{"compound": "nitrided SiO2 layer on (001)-oriented Si", "system": "Si atom (bonded to 1 H at 1.52 Å, 1 O at 1.65 Å and 2 Si at 2.33 to 2.34 Å; bonded to the added H; 1.3 Å into the Si from the interface) at a regular Si-Si bond with added H and OH (charge 0; 1.0 Å into the Si from the interface) in a stack", "method": "hybrid DFT (HSE06)", "remark": "one small model of the interface", "q_IAO(Si) in the ground state [e]": 0.74}
{"compound": "Si3N4 on Si(001)", "system": "Si atom (bonded to 3 Si at 2.35 Å; 3.9 Å from the defect's centre; 9.2 Å into the Si from the interface) at a Si vacancy (charge -1; spin moment 1 μB; 9.3 Å into the Si from the interface) in a stack", "method": "hybrid DFT (HSE06)", "remark": "one small model of the interface", "q_IAO(Si) in the ground state [e]": -0.04}